- Ge dangling bond (backed by two Ge and one Si) with added F near the interface of SiO2 on relaxed Si0.25Ge0.75(001), 0.5 Å from interface 2 on the Si0.25Ge0.75 side: HSE06 (remark: one site in one model; the site was built around H, so may be tight; a lower structure may be missing; not checked against measurements) binding energy of F relative to an interstitial F 8.6 Å into the Si0.25Ge0.75, EF at the VBM of Si0.25Ge0.75 (positive = bound) 2.31 eV, energy to release F into an interstitial site 8.6 Å into Si0.25Ge0.75, Fermi level mid-gap in Si0.25Ge0.75 1.72 eV, energy gained by moving F from an interstitial site 8.6 Å into Si0.25Ge0.75 to the bound site, EF at the conduction-band edge of Si0.25Ge0.75 0.89 eV